{"formula": "MoReS4", "sg": "Pm, No. 6", "case": "two-dimensional structure, 2 layers", "xc": "r²SCAN+D3(BJ)", "computed lowest direct bandgap [eV]": 0.653}
{"formula": "cubic Rb2TiF6", "case": "S_F center, 1 in 24", "xc": "PBEsol", "total spin moment per cell [μ_B]": 1}
{"formula": "WCo5Pt6", "sg": "Cmmm", "case": "(010) surface, 17.0 Å film", "xc": "r2SCAN", "average DOS within approximately ±0.2 eV of the Fermi level [states/eV per atom]": 0.639, "electron spin polarization in an energy window around EF [%]": -36.57, "maximum local spin moment [μ_B]": 2.200}
{"formula": "Li6TaBiO8", "sg": "Fmm2", "xc": "HSE06", "remark": "doubtful", "direction-averaged hole mass mh (harmonic mean) [m_e]": 2.016}
{"formula": "Sr2BiF2", "sg": "I4/mmm, No. 139", "case": "V_Sr^× center, 25-atom cell", "xc": "r2SCAN", "average DOS within approximately ±0.4 eV of the Fermi level [states/eV per atom]": 0.172}
{"formula": "In3Ga5P8", "sg": "Fmm2, No. 42", "case": "Ge_Ga center (site 1 of 4), 1 in 10", "xc": "revTPSS", "remark": "doubtful: it includes the strain energy of another functional's geometry", "energy of substitution [eV]": 1.5}
{"formula": "Pb8S5Se3", "sg": "P-1, No. 2", "case": "Se_Pb^× center (site 4 of 4), 32-atom cell", "xc": "r2SCAN", "average outward movement of the atoms coordinating the defect site [angstrom]": 0.023, "maximum host-atom displacement [angstrom]": 0.363}
{"formula": "LaScP", "sg": "I4/mmm", "case": "(100) surface, 4.2 Å film", "xc": "rev-vdW-DF2", "work function Φ [eV]": 2.9}
{"formula": "Ru2CoCuAl4", "sg": "P4mm, No. 99", "xc": "PBEsol", "ΔHf [eV/atom]": -0.5}
{"formula": "BaPtNiAl5", "sg": "Imm2, No. 44", "case": "(100) slab, 4.1 Å film", "xc": "r2SCAN", "average DOS within approximately ±0.2 eV of the Fermi level [states/eV per atom]": 0.479}
{"formula": "Mo6S7Br", "sg": "P1, No. 1", "case": "close pair", "xc": "HSE06", "computed largest energy gap near the Fermi level [eV]": 1.023, "computed HOMO-LUMO gap [eV]": 0.066}
{"formula": "SrW4O12", "sg": "Im-3m, No. 229", "case": "C_i^× center, 34-atom cell, from the pure elements", "xc": "HSE06", "remark": "doubtful: it includes the strain energy of another functional's geometry", "formation energy [eV]": 10.0}
{"formula": "CdSn2Te3", "sg": "I4/mmm, No. 139", "case": "Bi_Sn center, 1 in 10", "xc": "HSE06", "energy of substitution [eV]": 0.3}
{"formula": "TaRuRh2", "sg": "P4/mmm", "case": "Ir substituting for Ru, 1 in 8", "xc": "mBEEF", "average DOS within approximately ±0.4 eV of the Fermi level [states/eV per atom]": 0.665}
{"formula": "TiVO4", "sg": "P2_1/m, No. 11", "case": "(010) slab, 7.3 Å film", "xc": "HSE06", "magnetization M [μ_B/atom]": 0.2}
{"formula": "Mg4In3Ga2", "sg": "C2/m, No. 12", "xc": "PBEsol", "average DOS within approximately ±0.4 eV of the Fermi level [states/eV per atom]": 0.372}
{"formula": "NbAuAl", "sg": "I4mm, No. 107", "case": "(100) slab, 8.9 Å film", "xc": "PET-MAD-S 1.6 (machine-learned potential)", "surface energy γ [J/m²]": 1.9}
{"formula": "famatinite-type Cu3SbSe4", "case": "Nb_Sb center, 1 in 4", "xc": "r²SCAN+SOC", "average DOS within approximately ±0.4 eV of the Fermi level [states/eV per atom]": 0.318}
{"formula": "Ba3SnCl2", "case": "film with its surfaces parallel to the (010) planes, about 10 Å thick (on the ordered crystal's own axes), with Ca for the outermost Ba", "xc": "r2SCAN", "electron affinity χ [eV]": 2.8}
{"formula": "BaPbO3", "sg": "Imma", "case": "neutral Cu interstitial, 30-atom cell, from the pure elements", "xc": "BEEF-vdW", "remark": "doubtful: it includes the strain energy of another functional's geometry", "formation energy [eV]": 2.3}
{"formula": "Ag2Cu2TeO6", "sg": "C2/m, No. 12", "case": "(010) slab, 8.8 Å film", "xc": "HSEsol", "remark": "not the ground state; doubtful: this k-mesh is coarse for a metal", "electron affinity χ [eV]": 4.1}
{"formula": "CaMgYZn", "sg": "F-43m", "case": "(110) surface, 7.8 Å film", "xc": "AM05", "remark": "doubtful: it includes the strain energy of another functional's geometry", "surface energy γ [J/m²]": 1.0}
{"formula": "WMo2S5Te", "sg": "P3m1, No. 156", "case": "W_Te^× center, 36-atom cell", "xc": "r²SCANh", "total spin moment per cell [μ_B]": 2, "maximum local spin moment [μ_B]": 1.081}
{"formula": "BaSr2Pd2", "sg": "Cmc21", "case": "(100) surface, 4.5 Å film", "xc": "vdW-DF3-opt2", "computed band gap Eg [eV]": 0.0}
{"formula": "Ba2SrCaSe4", "sg": "P2/m", "case": "neutral Se vacancy (next to 3 Ba, 1 Ca and 2 Sr), 32-atom cell", "xc": "PBEsol", "remark": "doubtful: the moment doesn't fit the electron count, so bands are partly filled on this k-mesh", "total spin moment per cell [μ_B]": 0.513, "maximum local spin moment [μ_B]": 0.017}
{"formula": "SrMg2Rh2", "sg": "P4/mbm, No. 127", "case": "Sr_Mg^× center, 30-atom cell, from the pure elements", "xc": "HSE06", "remark": "doubtful: it includes the strain energy of another functional's geometry", "formation energy [eV]": 1.4}
{"formula": "PbTiO3", "sg": "P2_1/m, No. 11", "case": "V_O^× center (2-fold site), 30-atom cell, from the pure elements", "xc": "MACE-MPA-0 (machine-learned potential)", "formation energy [eV]": 4.5}
{"formula": "Sr2AgGeSi2", "sg": "Fmmm, No. 69", "xc": "rSCAN", "average DOS within approximately ±0.4 eV of the Fermi level [states/eV per atom]": 0.193}
{"formula": "AgCd2AlSe4", "sg": "I-42m, No. 121", "case": "(100) slab, 15.0 Å film", "xc": "HSE06", "computed band gap Eg [eV]": 1.7}
{"formula": "TaRhCoZn", "sg": "I-4m2", "case": "(100) surface, 8.0 Å film", "xc": "HSE12+SOC", "computed band gap Eg [eV]": 0.0}
{"formula": "UWB4", "sg": "Cmmm, No. 65", "case": "Hf_U center, 1 in 4", "xc": "LDA", "remark": "doubtful: it includes the strain energy of another functional's geometry", "energy of substitution [eV]": -0.5}
{"formula": "Mo4Cr", "sg": "I4/m, No. 87", "case": "V_Mo^× center, 25-atom cell", "xc": "r2SCAN", "average outward movement of the atoms coordinating the defect site [angstrom]": -0.018, "maximum host-atom displacement [angstrom]": 0.058}